SrTiH4 (R-3m), at 8 GPa / DFT-HSE06 / near-Fermi-level density of states (DOS, window half-width ≈ 0.2 eV): 0.174 states/eV per atom
TiTa3B4 (Pmm2), -1.2% uniaxial strain along [001] / DFT-r2SCAN / near-Fermi-level density of states (DOS, window half-width ≈ 0.2 eV): 0.235 states/eV per atom / energy difference ΔE with respect to the unstrained lattice: 2.601 meV/atom / uniaxial stress σ (positive in tension): -6.368 GPa
AlB2-type NbB2 (P6/mmm), +4.5% shear strain between [11-20] and [0001] / DFT-HSE06 / near-Fermi-level density of states (DOS, window half-width ≈ 0.2 eV): 0.273 states/eV per atom / Fermi velocity averaged over the Fermi surface: 10.26 10⁵ m/s
Mn2FeCo (Amm2), -1% biaxial strain in the (001) plane / BEEF-vdW / near-Fermi-level density of states (DOS, window half-width ≈ 0.2 eV): 1.310 states/eV per atom
ordered Ba0.5Sr0.5Ga2 (P2/m) / DFT (LDA) / near-Fermi-level density of states (DOS, window half-width ≈ 0.2 eV): 0.463 states/eV per atom
FeGa6Ge2 (P-62m) / DFT-HSE06 / near-Fermi-level density of states (DOS, window half-width ≈ 0.2 eV): 0.243 states/eV per atom
Nb6MnMg (Pm-3), -2.4% uniaxial strain along [111], other dimensions held / DFT-HSE06 / near-Fermi-level density of states (DOS, window half-width ≈ 0.2 eV): 0.415 states/eV per atom / energy difference ΔE with respect to the unstrained lattice: 4.880 meV/atom / uniaxial stress σ (positive in tension): -3.966 GPa
MnSeTe (P3m1) / DFT (LDA) / near-Fermi-level density of states (DOS, window half-width ≈ 0.2 eV): 0.766 states/eV per atom / Fermi velocity averaged over the Fermi surface: 2.981 10⁵ m/s / degree of spin polarisation around EF: -43.70 % / maximum local spin moment: 2.221 μ_B
Ti3Co2PtSi3 (Cm), +3% uniaxial strain along [001] / DFT (LDA) / near-Fermi-level density of states (DOS, window half-width ≈ 0.2 eV): 0.738 states/eV per atom
Mo4ZrN4 (I4/m) / SOGGA11 / near-Fermi-level density of states (DOS, window half-width ≈ 0.2 eV): 0.454 states/eV per atom
TiNbGe2Si2 (C2), -0.8% uniaxial strain along [010] / DFT-r2SCAN / near-Fermi-level density of states (DOS, window half-width ≈ 0.2 eV): 0.269 states/eV per atom / energy difference ΔE with respect to the unstrained lattice: 0.891 meV/atom / uniaxial stress σ (positive in tension): -2.174 GPa
CoPdSi (P4/nmm) / DFT-PBEsol / near-Fermi-level density of states (DOS, window half-width ≈ 0.2 eV): 0.506 states/eV per atom
ordered Hf0.5Zr0.5NiAuAl (P3m1) / SCAN / near-Fermi-level density of states (DOS, window half-width ≈ 0.2 eV): 0.442 states/eV per atom
Mg2Ga (C2/m) / DFT-r2SCAN / near-Fermi-level density of states (DOS, window half-width ≈ 0.2 eV): 0.321 states/eV per atom / structural energy difference relative to the P-62c form: 84.13 meV/atom
YSc2Sn4 (Immm) / DFT-r2SCAN / near-Fermi-level density of states (DOS, window half-width ≈ 0.2 eV): 0.490 states/eV per atom
MnPt2Sn (Fm-3m) / OFR2 / near-Fermi-level density of states (DOS, window half-width ≈ 0.2 eV): 0.466 states/eV per atom / Fermi velocity averaged over the Fermi surface: 7.232 10⁵ m/s / degree of spin polarisation around EF: -18.29 % / maximum local spin moment: 3.922 μ_B